[r²SCAN+rVV10] amorphous SiO2 with 4.1 OH/nm², reaction [C2F3O2]* + Ru(EtCp)2 → EtCp* + [C2F3O2]Ru(EtCp) (Ru(EtCp)2 = bis(ethylcyclopentadienyl)ruthenium) at a full inhibitor layer of CF3COOH (bound by CF3COOH + OH* → C2O2F3* + H2O; 3.4 per nm²), less one molecule per cell,, 1.45 nm² cell (remark: not checked against measurements; one patch of a glass that a learned potential made; the separated products may be too high; the slab has a lower form): reaction energy from the separated reactants to the separated products = 2.80 eV
[rev-vdW-DF2] reaction Ir(C2H4)2(Cp)* → Ir(C2H4)2* + (Cp)* on Al/Ir-terminated IrAl(110) (remark: this method missed its lab check; the path may rise further; a lower path, on which other bonds change too, may exist; only an estimate, as no saddle converged): activation energy from the adsorbed reactant = 1.47 eV, energy of the activated complex relative to the reactant in the gas phase = 0.81 eV
[r²SCAN-D4//ωB97X-D3(BJ)] gas-phase DEA reaction SF3Cl + e⁻ → SF2Cl + F⁻ (remark: not checked against measurements): reaction threshold energy from thermochemistry at 0 K = 0.37 eV
[CCSD(T)//ωB97X-D3(BJ)] reaction GeH2(NH3)(g) + e⁻ → GeH2⁻(g) + NH3(g) (remark: not checked against measurements): reaction threshold energy from thermochemistry at 0 K = -0.19 eV
[DD-r²SCAN + one-dimensional multiphonon theory with HSE06 coupling] ordered Hf0.5Zr0.5O2 (Pc), Co substitutional on Hf, net spin 4 μB at charge +1 and 5 μB at charge 0, in a metastable form at charge +1 (remark: the same atoms are lower as another defect; may be a broken-symmetry spin state; the host also self-traps holes; from an extrapolated curve; near or past the s-wave limit, so it only shows fast capture; such values missed their lab check badly, and real capture can be far faster): direct non-radiative multiphonon capture cross-section for holes at room temperature, defect initially in charge state 0 = 3.6e-14 cm²
[optB88-vdW//r²SCAN+rVV10] native oxide of molybdenum, modeled as amorphous MoO3 with 4.1 OH per nm², reaction HfCp(NMe2)3 → Hf(C5H5)(NMe2)2* + NMe2* (HfCp(NMe2)3 = (cyclopentadienyl)tris(dimethylamido)hafnium), 1.46 nm² cell (remark: not checked against measurements; one patch of a glass that a learned potential made): ΔE, separated reactants → adsorbed products, annealed surface = -2.04 eV
[r²SCAN on r²SCAN+rVV10 geometries] bare Mo(110) surface, intact adsorbed CoCp(CO)2, coverage 0.89 per nm²: Φ (with adsorbate) = 3.98 eV
[r²SCAN molecular dynamics] bare Cu(111), one impact of a neutral 15 eV Ar atom, incident along the normal, aimed at a point 0.1 Å from the middle of the widest gap between the top atoms, on a line that passes 1.36 Å from Cu at the top and 1.47 Å from Cu at the top, slab at 0 K, depths below the host's highest atom, negative above it (remark: one trajectory, not a mean): kinetic energy of the impinging particle at a simulation time of 65.5 fs = 0.78 eV, kinetic energy of the impinging particle at a simulation time of 88.9 fs = 1.72 eV, kinetic energy of the impinging particle at a simulation time of 110.4 fs = 2.10 eV, kinetic energy of the impinging particle at a simulation time of 130.5 fs = 2.20 eV, kinetic energy of the impinging particle at a simulation time of 150.5 fs = 2.20 eV
[optB88-vdW//rev-vdW-DF2] CF3CHCHC(CF3)O adsorbed on Al-terminated θ-CuAl2(001) (remark: the same calculation in rev-vdW-DF2 missed its lab check): Ead (negative = bound) = -3.53 eV, formation energy relative to H2O(g), CH4(g), HF(g) and H2(g) = 5.85 eV
[r²SCAN-D4//ωB97X-D3(BJ)] Zn(NiPr2)⁻ + H dissociation channel of electron attachment to an isolated ZnH(NiPr2) molecule (remark: not checked against measurements): reaction threshold energy from thermochemistry at 0 K = 2.20 eV
[PBE0-D3(BJ)/SMD//B3LYP-D4] aqueous cleavage of the Si-Si bond of SiH(OH)-SiH2 in the ring SiH(OH)(SiH2)4 (a cluster model of amorphous silicon) by HF2⁻, 3 further explicit waters, etchant at 1 mol/L, associative path (remark: this method missed its lab check): activation free energy at 25 °C (largest rise from the reactants or any earlier minimum) = 54.4 kJ mol⁻¹, log10 of the pseudo-first-order Eyring rate constant per bond in s⁻¹ at 25 °C and 1 mol/L etchant = 3.3
[r²SCAN+rVV10] CH4 on the aminated (001) surface of monoclinic HfO2, carrying 3.8 bridging NH2 and 3.8 bridging OH groups per nm², coverage 0.95 per nm², intact (remark: not checked against measurements; the surface is metastable, as it has a lower form): energy of adsorption, negative when adsorption is favorable = -0.23 eV
[PBEsol + SOC + Landauer transport] O at the Σ7 (321)[-111] symmetric tilt grain boundary in bcc W, interstitial, 5.32 solute atoms per nm² (remark: the same calculation in r2SCAN missed its lab check on pure metals' clean boundaries; the solute changed the boundary's structure; may not be converged): added area-specific resistance vs. the undoped boundary = 0.61 fΩ m², Sharvin-corrected specific resistance = 1.89 fΩ m², mean electron reflection probability = 59.4 %, Landauer conductance per unit cross-sectional area = 0.3145 ×10¹⁵ S/m²
[ωB97M-V/C-PCM//B3LYP-D4 with no outer waters and a literature proton hydration energy] aqueous half-reaction [MoO2(OH)2(H2O)] + e⁻ ⇌ [MoO(OH)4]⁻ (remark: the same calculation in ωB97M-V/SMD missed its lab check): standard redox potential (vs. SHE) = 0.12 V
[LAK on r²SCAN geometries] amorphous In-Ga-Zn-O (In:Ga:Zn = 2:1:2), O atom (neighbours Zn at 2.00 Å (which has 4 O), Zn at 2.03 Å (4 O), In at 2.08 Å (4 O), In at 2.20 Å (5 O); 2.93 Å from the defect) at an O vacancy (charge 0; the missing O was bonded to 2 In and 2 Zn; nearest metals Zn at 1.8 Å, In at 1.9 Å, Zn at 2.2 Å, In at 2.5 Å and In at 2.9 Å) (remark: such values missed their lab check; a learned potential made the glass; it may ionize in a larger cell): oxygen-17 quadrupolar coupling C_Q = -2.23 MHz, EFG asymmetry parameter η = 0.88
[r²SCAN on r²SCAN+rVV10 geometries] bare NiSi(010), in the setting Pnma, whose b is the shortest axis, surface Si atom (bonded to 4 Ni and Si, and to F of the adsorbate; 0.1 Å above the adsorbate-free surface's top heavy atom) beside reacted CH2F2 (split into CH2F (on Si) and F (on Si)), coverage 0.89 per nm² (remark: the thin slab distorts; the surface is metastable, as it has a lower form; other products may be lower): Si Bader charge (ground state) = 1.04 e, Bader charge on core-ionised Si, counting the hole's positive charge = 0.38 e
[HSE06 on r²SCAN geometries] Ga2O3 with an amorphous structure, O atom (bonded to 3 Ga; 2.39 Å from the defect) at an O vacancy holding one H (charge +1; as H on metal; the missing O was bonded to 4 Ga; nearest metals Ga at 1.8 Å, Ga at 2.1 Å, Ga at 2.2 Å, Ga at 2.3 Å and Ga at 3.4 Å) (remark: such values missed their lab check; a learned potential made the glass): oxygen-17 quadrupolar coupling C_Q = 5.57 MHz
[PBE0-D3(BJ)] gas-phase reaction BiCl3 → BiCl2 + Cl (remark: not checked against measurements): bond-breaking enthalpy at 298 K = 300.4 kJ mol⁻¹, reaction entropy at a temperature of 298 K and a pressure of 1 bar = 136 J/(mol K)
[r²SCAN with semicore states] InGaZnO4 with an amorphous structure, Zn atom (bonded to 4 O at 1.93 to 2.06 Å), defect-free, quenched sample 1 (remark: such values missed their lab check; a learned potential made the glass): C_Q (e²qQ/h) of ⁶⁷Zn = -20.6 MHz
[r²SCAN+rVV10] H-passivated Ge(100)-2×1 surface made up of H–Ge–Ge–H dimers, band of the Ge-H stretch of GeH bonded to three Ge (2 modes per cell) at the reacting site after the step Ge-H* + MoO2Cl2 → Ge-MoO2Cl* + HCl, 1.3 nm² cell (remark: the product may have lower forms): avg. bond length (stretching bonds) = 1.537 angstrom, Cartesian force constant of the bonded pair projected onto the bond axis = 15.4 eV/Å²
[HSE06 + Boltzmann transport with a constant mean free path] Sc2Rh5GaB2 (P4/mbm), r2SCAN structure (remark: not checked against measurements): transverse orbital magnetoresistance ratio averaged over three axes for field times mean free path of 100 T nm = 2.4 %, transverse orbital magnetoresistance ratio averaged over three axes for field times mean free path of 1000 T nm = 67 %, longitudinal Lorentz-force magnetoresistance Δρ/ρ0 (three-axis mean, B × mean free path = 100 T nm) = 1.5 %, longitudinal Lorentz-force magnetoresistance Δρ/ρ0 (three-axis mean, B × mean free path = 1000 T nm) = 41 %
[rev-vdW-DF2] Al(N(CH3)2)(acac) adsorbed on Al/Ni-terminated NiAl(110), acac: acetylacetonate: d_Al–N of the adsorbed species = 1.93 angstrom, d_C–N of the adsorbed species = 1.48 angstrom
[DD-PBE0] O_i in a-In-Ga-Zn-O (In:Ga:Zn = 1:1:2), at a site where it rests at charge 0 as a peroxide ion, with O bonded to Ga at 1.90 Å, In at 2.47 Å, and O bonded to Ga at 1.89 Å, Zn at 2.03 Å, Fermi level at the conduction band minimum, against ½O2 (remark: a learned potential made the glass; not checked against measurements, and a related check on crystals missed; one site in one model; includes a lasting rearrangement of the glass): energy of formation for charge state -2 = -1.47 eV
[r²SCAN + Boltzmann transport with a constant mean free path] cubic LaH2, r2SCAN structure (remark: this method missed its lab check): nH(295 K) from the magnitude of the mean Hall coefficient = 42.9 ×10²² cm⁻³, ratio of Hall mobility to mean free path (in nm) at 295 K = 0.0838 cm²/Vs